Crystal & Symmetry & Theory & Hole effective mass m$_h$* harmonically averaged over directions [m₀] \\
\hline
Sn3SiO8 & R-3 & vdW-DF2 & 2.531 \\
tetragonal Cd$_3$SSe$_2$ & I$\bar{4}$m2 & PBEsol & 0.183 \\